Simulation summary

## ThPd4Al8 [C2/m, #12], neutral antisite Th on the Pd sublattice (Th_{Pd}), 26-atom cell, μ_i = μ_i(pure element)
PET-MAD-S 1.6 (machine-learned potential) results
formation energy: 4.24 eV

## Mg2Zn3O5 [R3m, #160], neutral O-site vacancy (V_{O}) (site 2 of 5), 30-atom cell, μ_i = μ_i(pure element)
WC results
remark: doubtful: it includes the strain energy of another functional's geometry
formation energy: 5.58 eV

## TiTaAl6 [Cmmm], neutral Ti-on-Ta antisite, 32-atom cell, from the pure elements
rSCAN results
remark: doubtful: it includes the strain energy of another functional's geometry
formation energy: -0.25 eV

## Ti2AlN [P63/mmc, #194], neutral Ti-site vacancy (V_{Ti}), 32-atom cell, μ_i = μ_i(pure element)
DFT (r2SCAN) results
remark: doubtful: it includes the strain energy of another functional's geometry
formation energy: 3.64 eV

## Hg4SeTe3 [R3m, #160], neutral Hg self-interstitial (Hg_{i}), 32-atom cell, μ_i = μ_i(pure element)
DFT-LDA results
formation energy: 1.20 eV

## palladium diarsenide (PdAs2) [I4/mmm, #139], neutral As-site vacancy (V_{As}), 27-atom supercell, As-rich conditions
PBE+D3(BJ) results
formation energy: -0.01 eV

## HfSe2 [P-3m1], neutral H interstitial, under -1.5% of biaxial strain in the (0001) plane, 27-atom cell, Hf-rich
optB88-vdW results
remark: doubtful: it includes the strain energy of another functional's geometry
formation energy: 1.18 eV

## Pt3TeSSe4 [Cm], neutral S-on-Se antisite (site 4 of 4), 27-atom cell, from the pure elements
DFT (PBEsol) results
formation energy: 0.05 eV